DFT results

Q: What does HSE12s+SOC give for PdAuIn4 (space group P4/mmm)?
A: The calculated band gap Eg is 0.00 eV.